CuAl₂O₄ (space group Cm, monoclinic) was studied in DFT-r2SCAN, where its spontaneous magnetization equals 0.18 T and its DOS spin polarization at EF equals -100 %. Within DFT-r2SCAN, LiZn₃F₈ (space group Cm, monoclinic) is found to have a spontaneous magnetization of 0.074 T and a DOS spin polarization at EF of -59 %. LaCe(AsO4)2 (space group I-4m2) was studied in r²SCAN+U, where its spontaneous magnetization equals 0.065 T. Within DFT-r2SCAN, LiSr2OsO6 (space group Fm-3m) is found to have a spontaneous magnetization of 0.097 T and a DOS spin polarization at EF of 94 %. Within r²SCAN+U, Ca₂BiMnO₆ (space group Cmc2₁, orthorhombic) is found to have a spontaneous magnetization of 0.16 T. Ni₃RuPt₁₂ (space group P4/mmm, tetragonal) was studied in DFT-r2SCAN, where its spontaneous magnetization equals 0.42 T and its DOS spin polarization at EF equals -32 %. Within r²SCAN+rVV10, Cs₃Y₃PuS₈ (space group R3̄m, rhombohedral) is found to have a spontaneous magnetization of 0.10 T. Within r²SCAN+U, Ca3V2Si3O12 (space group P-1) is found to have a spontaneous magnetization of 0.21 T. Ni₅Cu (space group P4/mmm, tetragonal) was studied in DFT-r2SCAN, where its spontaneous magnetization equals 0.63 T and its DOS spin polarization at EF equals -73 %. Ce₂ICl₅ (space group Pm, monoclinic) was studied in r²SCAN+U, where its spontaneous magnetization equals 0.10 T. Ce₄Ga₂O₄S₅ (space group P1, triclinic) was studied in DFT-r2SCAN, where its spontaneous magnetization equals 0.083 T and its DOS spin polarization at EF equals 100 %. Within DFT-r2SCAN, Zr5Al3S (space group P63/mcm) is found to have a spontaneous magnetization of 0.015 T and a DOS spin polarization at EF of 4 %. K2LaPuS4 (space group P2/m) was studied in r²SCAN+rVV10, where its spontaneous magnetization equals 0.26 T. Y₈Ge₅Te (space group I4̄, tetragonal) was studied in DFT-r2SCAN, where its spontaneous magnetization equals 0.065 T and its DOS spin polarization at EF equals 71 %. CsKP (space group P-3m1) was studied in r²SCAN+rVV10, where its spontaneous magnetization equals 0.005 T and its DOS spin polarization at EF equals -73 %. Within DFT-r2SCAN, La₂Al₂Si (space group Cmcm, orthorhombic) is found to have a spontaneous magnetization of 0.050 T and a DOS spin polarization at EF of 15 %. Within DFT-r2SCAN, NaEuSiO₄ (space group Pnma, orthorhombic) is found to have a spontaneous magnetization of 0.74 T. Within r²SCAN+U, CdNiRhF6 (space group P-31c) is found to have a spontaneous magnetization of 0.099 T. Within r²SCAN+rVV10, C18H28MnN6O2S2 (space group P-1) is found to have a spontaneous magnetization of 0.11 T. Within DFT-r2SCAN, Ti₅Co₆Ni (space group Immm, orthorhombic) is found to have a spontaneous magnetization of 0.42 T and a DOS spin polarization at EF of 25 %. V6WMo3 (space group P21/m) was studied in DFT-r2SCAN, where its spontaneous magnetization equals 0.097 T and its DOS spin polarization at EF equals -23 %. Within DFT-r2SCAN, Ni₇Pd₃ (space group C2/m, monoclinic) is found to have a spontaneous magnetization of 0.65 T and a DOS spin polarization at EF of -78 %. Within DFT-r2SCAN, Tl₂SrCu₂F₇ (space group I4/mmm, tetragonal) is found to have a spontaneous magnetization of 0.064 T and a DOS spin polarization at EF of -100 %. Within DFT-r2SCAN, Hf₃MnNi₁₂ (space group P4/mmm, tetragonal) is found to have a spontaneous magnetization of 0.33 T and a DOS spin polarization at EF of -23 %. CoPd4Pt5 (space group P4/mmm) was studied in DFT-r2SCAN, where its spontaneous magnetization equals 0.39 T and its DOS spin polarization at EF equals -33 %. K₂Na₂Eu₄Ta₂O₁₃ (space group C2/c, monoclinic) was studied in DFT-r2SCAN, where its spontaneous magnetization equals 0.82 T. Mg2FeRh4Ge (space group P4/mmm) was studied in DFT-r2SCAN, where its spontaneous magnetization equals 0.48 T and its DOS spin polarization at EF equals -21 %. Within r²SCAN+U, MnSnVF₆ (space group P3̄1c, trigonal) is found to have a spontaneous magnetization of 0.17 T. Ni₅Ir (space group Cmmm, orthorhombic) was studied in DFT-r2SCAN, where its spontaneous magnetization equals 0.81 T and its DOS spin polarization at EF equals -72 %. Within r²SCAN+U+rVV10, Cu2PuBr6 (space group P21/c) is found to have a spontaneous magnetization of 0.18 T. Tl₂NiI₆ (space group C2/m, monoclinic) was studied in r²SCAN+U+rVV10, where its spontaneous magnetization equals 0.005 T and its DOS spin polarization at EF equals 45 %. SrCa3Cu (space group Pm-3m) was studied in DFT-r2SCAN, where its spontaneous magnetization equals 0.00 T and its DOS spin polarization at EF equals -7 %.